triclinic C10H9N3 [P-1, triclinic], pressure: 1.5 GPa by rVV10 -> computed energy band gap 2.39 eV
tetragonal Mg6CdAl [P4/mmm, tetragonal], with the lattice vectors of Mg6InAl by TPSS -> near-Fermi-level density of states (DOS, window half-width ≈ 0.2 eV) 0.401 states/eV per atom